First-principles data

MgSn2GeO4 (Pm), sheet, N = 2 layers | DFT-LDA (remark: doubtful) | electron affinity: 3.0 eV
PdNiSi2 (0 1 0) (Pmc21), slab thickness = 11.7 Å | SevenNet-l3i5 (machine-learned potential) | surface energy: 1.8 J m⁻²
orthorhombic AgInS2 (0 1 0), slab thickness = 4.1 Å | GGA-PBEsol | electron affinity: 4.0 eV
Ta2O5 (Pmmn), (010) surface, 6.6 Å film | PET-MAD-S 1.6 (machine-learned potential) | surface energy: 0.8 J m⁻²
CdHgS2 (11-20) (R3m), slab thickness = 8.4 Å | PET-OMat-S (machine-learned potential) | surface energy: 0.2 J m⁻²
HfTiGe2O8 (Immm) | PBE+U (remark: doubtful: it includes the strain energy of another functional's geometry) | mixing enthalpy with respect to Cmmm TiGeO4 and Cmmm HfGeO4: 5.370 meV/atom
RbNaF2 (1 1 0) (P4/mmm), slab thickness = 10.6 Å | HSE06@PBE | theoretical minimum direct band gap: 6.421 eV
BiSbTe3 (C2/m), sheet, 1-layer-thick film | r²SCAN+rVV10 | ionization potential: 5.3 eV
rock salt NiH (0 0 1), slab thickness = 11.2 Å | GGA-PBE | slab thickness between the outermost nuclei: 9.624 Å | closest atom–atom distance: 1.770 Å
In2PSb (Cm) | GGA-PBEsol | volume: 30 Å³/atom
NbSi2, (0001) film, ~9 Å thick | WC | DOS within ~0.2 eV of E_F: 0.763 states/eV per atom
AuIn (1 1 0) (P4/mmm), slab thickness = 5.3 Å | revPBE (remark: doubtful: it includes the strain energy of another functional's geometry) | surface energy: 0.2 J m⁻²
Li2Si (R-3m) | r²SCAN | theoretical energy gap: 0.0 eV
In2AlAs3 (1 0 0) (I-4m2), slab thickness = 6.4 Å | PBE0@PBE | theoretical energy gap: 1.6 eV
Hf2ZrC3 (10-10) (P-3m1), slab thickness = 8.6 Å | GGA-PBE | DOS within ~0.2 eV of E_F: 0.655 states/eV per atom
InGa2Al3N6 (P3m1), neutral antisite aluminum on the indium sublattice, 48-atom cell, μ_i = μ_i(pure element) | GGA-PBE | E_f: -3.6 eV